Compound  Case  Functional  Remark  Core-level O 1s binding energy (from the vacuum level of the adsorbate-free surface, calibrated to one measured line) [eV]  Core-level O 1s binding-energy shift (relative to the substrate's own line) [eV]
bare wurtzite ZnO(10-10)  surface O atom (bonded to 3 Zn, and to Mo of the adsorbate; 0.1 Å above the adsorbate-free surface's top heavy atom) beside intact adsorbed MoO2Cl2, coverage 0.75 per nm²  PBEsol ΔSCF on r2SCAN+rVV10 geometries  its lab check passed, but had no case like this; partly dissociated, with a bond stretched by over 18%; at best metastable, as a reacted form is lower  536.49  0.87